DFT results

MgO [Fm-3m, cubic], N_O-Hᵢ, charge +1, spin 1/2, about Cs symmetry, nucleus: Mg with 1 H at 1.94 Å, 5 O at 1.96 to 2.14 Å and 1 N at 2.29 Å, 2.29 Å from the atom with the most spin, mean of 2 alike by HSE06 hybrid DFT (remark: the isotropic part lacks core polarization) -> ²⁵Mg HFC principal component Aii (smallest in magnitude) 1.39 MHz, ²⁵Mg principal hyperfine coupling constant of intermediate magnitude 3.27 MHz, largest-magnitude principal value of the ²⁵Mg hyperfine tensor 3.29 MHz
4H-SiC, As_Si-Mg_Si, 4H polytype, charge +1, spin 1, on the hexagonal site of Si and the quasi-cubic site of Si, about Cs symmetry, nucleus: Mg with 4 C at 2.07 to 2.13 Å, part of the defect, 2.13 Å from the atom with the most spin by HSE06 hybrid DFT (remark: the isotropic part lacks core polarization) -> ²⁵Mg HFC principal component Aii (smallest in magnitude) 6.90 MHz, ²⁵Mg principal hyperfine coupling constant of intermediate magnitude 7.28 MHz, largest-magnitude principal value of the ²⁵Mg hyperfine tensor 12.6 MHz
h-BN [P63/mmc], Mg on B's site next to a vacancy of N, at the measured lattice, charge -1, spin 1/2, about Cs symmetry, nucleus: Mg with 3 N at 1.91 to 2.34 Å, part of the defect, 2.36 Å from the atom with the most spin by HSE06 hybrid DFT (remark: the isotropic part lacks core polarization) -> ²⁵Mg HFC principal component Aii (smallest in magnitude) -28.2 MHz, ²⁵Mg principal hyperfine coupling constant of intermediate magnitude -28.4 MHz, largest-magnitude principal value of the ²⁵Mg hyperfine tensor -33.5 MHz